Computed values

[DD-PBE0 on HSE06 geometries] monoclinic hafnia in P21/c, Hf-site Tc, charge +1, spin 1, about C1 symmetry, nucleus: Tc with 7 O at 1.93 to 2.15 Å, part of the defect and with the most spin (remark: not checked against measurements): ⁹⁹Tc nuclear quadrupole coupling constant (NQCC), eQV_zz/h = -26.8 MHz